First-principles data

With DFT-r2SCAN, we obtain for UWN₄ [#123] ((001) biaxial strain, ε = +1.5%) a frequency of the lowest Γ-point optical mode (negative values denote imaginary frequencies) of -485.6 cm^-1.